Computed values

- clean Ta(110), surface Ta atom (bonded to 10 Ta, and to B of the adsorbate; level with the adsorbate-free surface's top heavy atom) beside the adsorbed product of the step BCl3 → BCl2* + Cl*, 0.81 nm⁻² coverage: r²SCAN on r²SCAN+rVV10 geometries (remark: the product may have lower forms) Bader atomic charge q(Ta) in the electronic ground state 0.33 e, net Bader charge of the core-ionized tantalum atom, core-hole charge included -0.41 e